DFT results

crystal	space group	theory	remark	magnetization M [Bohr magnetons per atom]
NaCuIn2Te4	I-4	r²SCAN	-	0.00
Te3S	P3121	r²SCAN+rVV10	-	0.00
rhombohedral Cu3AgSnP10	R3m	HSE	-	0.00
tetragonal Ru3OsGa4Al4	P4mm	r²SCAN	-	0.00
trigonal CaLaSiI3	P3m1	r²SCAN	-	0.00
tetragonal ordered Hg0.8Zn0.2	I4/mmm	vdW-DF-cx	-	0.00
rhombohedral CaMgP2Se6	R3	rev-vdW-DF2	-	0.00
monoclinic AgSn2Sb3	Cc	r²SCAN+rVV10	-	0.00
triclinic LiSi11B6	P-1	r²SCAN	-	0.00
Hg2GaTe3Br	P21	r²SCAN+rVV10	-	0.00
rhombohedral K9Na3CdBe5F24	R3	r²SCAN+rVV10	-	0.00
cubic MgZr3	Pm-3m	r²SCAN	-	0.00
tetragonal MnAl2CrN4	I-4	r²SCAN	-	0.00
β-iron tetraphosphide	-	r²SCAN	-	0.00
hexagonal Li3O(NO3)	P63/mmc	r²SCAN+rVV10	-	0.00
monoclinic Sr5CaO6	C2/m	r²SCAN	-	0.00
monoclinic ScNbN2	P21/m	r²SCAN	-	0.00
tetragonal LiMgMn2GeAs	P4/nmm	r²SCAN	-	0.00
ScIrAl	Cmcm	r²SCAN	-	0.00
Mg2Ga2WO4(OH)2Se2	P3m1	r²SCAN+rVV10	-	0.00
monoclinic iron tetrafluoride	C2/c	r²SCAN+U	-	0.00
tetragonal BaLaIr2Si6	P4mm	SCAN	-	0.00
SrHfZr2N4	R3m	r²SCAN	-	0.00
HgGaGeSi4As3	P1	r²SCAN+rVV10	-	0.00
NiCr4Te4	P-43m	r²SCAN	-	1.77
hexagonal LaNb3S6	P6322	r²SCAN+rVV10	-	0.00
LiGd3W3SiO16	P-4	r²SCAN	the magnetic order is undecided	0.29
Rb2Mg3Te4	Pm	r²SCAN+rVV10	-	0.00
cubic Rb2LiAlF6	Fm-3m	r²SCAN	-	0.00
cubic Cs4CdGa12Sb6P4	I-43m	r²SCAN	-	0.00
MnMo2O4	Fd-3m	r²SCAN+U	the magnetic order is undecided	0.00
LuHfN2	I41/amd	GGA-PBEsol	-	0.00